In2AgAuCu in P3m1, No. 156 / r2SCAN meta-GGA / volume: 19.6 A^3/atom
FeAl3Si2 in Pbcn / DFT-LDA (remark: doubtful: the average over energy may be far from the value at the Fermi level itself, and can even change the other way) / density of states within about 0.4 eV of the Fermi energy: 0.254 states/eV per atom
CoTiSr4O8 in Cmmm, No. 65, neutral Sr monovacancy (VSr) (site 2 of 2), 28-atom cell / HSE06 hybrid DFT (remark: doubtful) / calculated max. energy gap near E_F: 1.614 eV
monoclinic hafnium molybdate in C2/c, No. 15, Ta substituting for Hf (TaHf), 1 in 4 / r2SCAN+rVV10 / total spin magnetic moment of the cell: 1 Bohr magnetons / largest atomic spin magnetic moment: 0.189 Bohr magnetons
ordered W0.5Mo0.5S1.5Se0.5 in P-3m1, No. 164, P substituting for Se (PSe), 1 in 6 / SCAN+rVV10 (remark: doubtful: it includes the strain energy of another functional's geometry) / substitutional energy: 1.33 eV
Sn2AgAs3 in Cc, No. 9, (010) face, 19.2 Å film / DFT (PBEsol) / workfunction: 4.63 eV
Al4Cu2Ag in I4mm, No. 107, (100) face, 4.1 Å film / DFT (PBEsol) (remark: doubtful: the cell's symmetry or starting geometry may have kept it from a lower structure) / density of states within about 0.2 eV of the Fermi energy: 0.392 states/eV per atom
ScKS2 in R-3m, No. 166, (11-20) face, 7.6 Å film / r2SCAN meta-GGA / calculated smallest direct gap: 2.517 eV
TiRh4Zn2Ge in P4/mmm, Al substituting for Ge, 1 in 4 / r2SCAN meta-GGA / substitutional energy: -1.50 eV
Al2Ag3Sc in P6_3/mmc, No. 194, Hf substituting for Sc (HfSc), 1 in 6 / r2SCAN+SOC / density of states within about 0.4 eV of the Fermi energy: 0.405 states/eV per atom
GaRhMg4 in I4/mcm, No. 140, Zn substituting for Ga (ZnGa), 1 in 4 / AM05 / density of states within about 0.4 eV of the Fermi energy: 0.387 states/eV per atom
Au4GeBi2 in P2_1/m, No. 11, (010) face, 9.2 Å film / DFT (PBEsol) / average nearest-neighbour interatomic distance: 2.639 angstrom / height difference between the highest and lowest nuclei in the film: 8.037 angstrom / minimum nearest-neighbour distance: 2.522 angstrom
ordered In0.5Ga0.5As in P-4m2, No. 115, (100) face, 6.2 Å film / HSE06 hybrid DFT / VBM depth below vacuum: 5.24 eV
Ge6SSeTe4 in P3m1, Sn substituting for Ge (site 3 of 6), 4.17% Sn / r2SCAN+rVV10 / a-axis lattice constant: 4.079 angstrom / c lattice constant: 21.34 angstrom / mean distance between the dopant and its 3 nearest neighbours: 2.947 angstrom / change in average atomic volume: 1.277 %
GaBAs2 in P3m1, No. 156, Cd substituting for Ga (CdGa), 1 in 9 / PET-MAD-S 1.6 (machine-learned potential) / substitutional energy: 1.55 eV
ordered Ba0.5Ca0.5As in P-6m2, No. 187, (11-20) face, 9.4 Å film / r2SCAN meta-GGA (remark: doubtful: the k-mesh, or the interpolation on it, may be too coarse) / minimum nearest-neighbour distance: 2.543 angstrom
FeRu2Ta in Fm-3m, No. 225, (110) face, 6.5 Å film / r2SCAN meta-GGA / workfunction: 4.69 eV
BiCo2MgO6 in R3, No. 146, neutral Bi monovacancy (VBi), 40-atom cell / r2SCAN meta-GGA / mean radial displacement of the defect's first coordination shell (positive outward): 0.090 angstrom / largest atomic shift in the host crystal: 0.300 angstrom
CdGa2HfO6 in P-3m1, (11-20) surface, 3.4 Å film / HSE06 hybrid DFT / surface energy: 0.51 J/m²
TaWMoP3 in R3, neutral W vacancy, 24-atom cell, from the pure elements / SG4 (remark: doubtful: it includes the strain energy of another functional's geometry) / formation energy: 2.12 eV
Ir8Ca8SO27 in C2, No. 5 / r2SCAN+D3(BJ)+SOC / density of states within about 0.4 eV of the Fermi energy: 0.630 states/eV per atom
In2Pt5 in Cccm, No. 66, (010) face, 12.2 Å film / r2SCAN+SOC / density of states within about 0.2 eV of the Fermi energy: 0.577 states/eV per atom
Li2NaAsO4 in Pmn2_1, No. 31, Pt substituting for Li (PtLi), 12.5% Pt / r2SCAN meta-GGA / a-axis lattice constant: 7.155 angstrom / unit-cell parameter b: 5.235 angstrom / c lattice constant: 5.031 angstrom / mean distance between the dopant and its 4 nearest neighbours: 2.328 angstrom / change in average atomic volume: 3.484 %
RbO4Br in Pnma, No. 62, (100) face, 14.1 Å film / HSE06 hybrid DFT / surface energy: 0.16 J/m²
Au6Mg in P4/mmm, No. 123 / LDA (VWN) / density of states within about 0.4 eV of the Fermi energy: 0.283 states/eV per atom
Ti2CN in P3m1, Mo substituting for Ti (site 1 of 6), 1 in 24 / HSE06 hybrid DFT / density of states within about 0.4 eV of the Fermi energy: 0.240 states/eV per atom
ScGe in Pnma, (001) surface, 10.8 Å film / HSE06 hybrid DFT / workfunction: 3.81 eV
ordered HfSe1.2Te0.8, Sb substituting for Te (SbTe) (site 3 of 4) in a sheet, 1 in 8 / r2SCAN meta-GGA (remark: doubtful) / workfunction: 5.42 eV
In2MgAs2 in P6_3/mmc, No. 194, (11-20) face, 8.1 Å film / r2SCAN+rVV10+SOC (remark: doubtful: it includes the strain energy of another functional's geometry) / surface energy: 0.75 J/m²
GeSi8C in Imm2, P substituting for Si (site 5 of 8), 1 in 40 / r2SCAN+SOC (remark: doubtful: it includes the strain energy of another functional's geometry) / substitutional energy: -0.03 eV
Fe3Ge2 in R-3m, No. 166, (10-11) face, 12.5 Å film / r2SCAN meta-GGA / magnetic moment per atom: 1.43 Bohr magnetons per atom
Fe2Pt3Al in Cmmm, (010) surface, 5.8 Å film / rVV10+SOC / magnetic moment per atom: 1.09 Bohr magnetons per atom